Simulation summary

| Crystal | Space group | Case | Method | Remark | Result |
|---|---|---|---|---|---|
| Ga4SnO8 | #12 | - | PBE | - | hole effective mass (harmonic mean over directions) 2.960 m_0 |
| KSrCO3F | #187 | +1% (0001) biaxial strain | GLLB-SC | doubtful | hole effective mass (harmonic mean over directions) 2.731 m_0 |
| CSi5N8 | I-4 | -1.5% uniaxial strain along [001] | LDA | doubtful | hole effective mass (harmonic mean over directions) 1.496 m_0 |
| MgCd2Zn3Se6 | P31m | -1.2% uniaxial strain along [1-100] | LDA | - | hole effective mass (harmonic mean over directions) 0.260 m_0; total energy per atom referenced to zero strain 0.642 meV per atom; uniaxial tensile stress (negative in compression) -0.724 GPa |
| B3NP2 | #44 | +3% biaxial strain in (100), no Poisson relaxation | GLLB-SC | - | hole effective mass (harmonic mean over directions) 0.303 m_0 |
| nitratine (NaNO3) | #167 | [11-20] axis strained uniaxially by +0.5% | PBEsol | doubtful | hole effective mass (harmonic mean over directions) 6.811 m_0 |
| KLaTi2O6 | #38 | sheared by +2.25% between the [100] and [001] axes | PBEsol+U | doubtful | hole effective mass (harmonic mean over directions) 1.237 m_0 |
| Na2TaNbO6 | R3 | - | PBEsol | doubtful | hole effective mass (harmonic mean over directions) 4.667 m_0 |
| SrBiCuS3 | Cmcm | - | revPBE | - | hole effective mass (harmonic mean over directions) 2.652 m_0 |
| Sn2HfS6 | #164 | -2% (0001) biaxial strain | GLLB-SC | - | hole effective mass (harmonic mean over directions) 0.440 m_0 |
| ZrSiO4 | Pmc21 | - | PBE | doubtful | hole effective mass (harmonic mean over directions) 3.275 m_0 |
| Li2SrSnS4 | I-42m | at 3 GPa | optB88-vdW | - | hole effective mass (harmonic mean over directions) 0.776 m_0 |
| Ruddlesden–Popper Sr3Ti2O7 | I4/mmm | - | PBEsol | - | hole effective mass (harmonic mean over directions) 1.341 m_0 |
| BaPbZr2O6 | #25 | -3% (001) biaxial strain | LDA | doubtful | hole effective mass (harmonic mean over directions) 0.887 m_0 |
| LiBiSCl2 | #63 | - | PBEsol+D3(BJ) | doubtful | hole effective mass (harmonic mean over directions) 1.100 m_0 |
| In2AlGaO6 | #8 | +1.5% biaxial strain in (001), no Poisson relaxation | PBEsol | doubtful | hole effective mass (harmonic mean over directions) 5.774 m_0 |
| alpha-Si3N4 | #159 | [0001] axis strained uniaxially by -1.2% | PBE | doubtful | hole effective mass (harmonic mean over directions) 1.357 m_0 |
| BiSbI6 | - | sheet, uniaxial strain of +1% parallel to the shortest primitive vector | LDA | - | hole effective mass (harmonic mean over directions) 1.403 m_0; total energy per atom referenced to zero strain 0.271 meV per atom; uniaxial stress (tension positive) 0.144 N/m |
| YSc3O6 | #146 | +2.4% uniaxial deformation along [0001], cell otherwise fixed | PBEsol | doubtful | hole effective mass (harmonic mean over directions) 2.056 m_0 |
| Pb4SSeTe2 | #12 | - | LDA | doubtful: the gap is so narrow that the bands may be inverted | hole effective mass (harmonic mean over directions) 0.085 m_0 |
| monoclinic HfO2 | #14 | - | PBEsol | doubtful | hole effective mass (harmonic mean over directions) 2.572 m_0 |
| MgZn4O5 | #160 | +4.5% (0001) biaxial strain | PBE | - | hole effective mass (harmonic mean over directions) 0.602 m_0; total energy per atom referenced to zero strain 34.82 meV per atom; average in-plane stress (tensile positive) 9.725 GPa |
| Sr2ZrSnO6 | #123 | - | AM05 | doubtful | hole effective mass (harmonic mean over directions) 1.162 m_0 |
| MoO3 | Ama2 | on the lattice of CrO3 | PBE | - | hole effective mass (harmonic mean over directions) 2.043 m_0 |
| InGa3S4 | #156 | - | PBE+D3(BJ) | - | hole effective mass (harmonic mean over directions) 0.353 m_0 |
| Mg4GeSiO8 | #156 | - | PBEsol | - | hole effective mass (harmonic mean over directions) 3.528 m_0 |
| PbZrO3 | I4/mcm | - | PBE | - | hole effective mass (harmonic mean over directions) 0.807 m_0 |
| KCuTiN2 | #115 | - | PBEsol | - | hole effective mass (harmonic mean over directions) 1.512 m_0 |
| cubic double perovskite Sr2NiWO6 | - | 2 GPa | PBE | doubtful | hole effective mass (harmonic mean over directions) 0.708 m_0 |
| Cs2ClBr | #123 | - | r2SCAN | - | hole effective mass (harmonic mean over directions) 1.177 m_0 |
| ZrPtS4 | P2/m | +0.75% biaxial strain in the (100) plane | r2SCAN+D3(BJ) | - | hole effective mass (harmonic mean over directions) 0.655 m_0; total energy per atom referenced to zero strain 0.996 meV per atom; average in-plane stress (tensile positive) 1.095 GPa |
| Ga6AlSb7 | #44 | 6 GPa | LDA | - | hole effective mass (harmonic mean over directions) 0.109 m_0 |